DFT results

Within DFT-r2SCAN, Pt$_3$LaSi (space group #107) is found to have a mean Bader basin volume (La) of 19.4 Å³, a mean Bader basin volume (Pt) of 21.5 Å³ and a mean Bader basin volume (Si) of 9.2 Å³.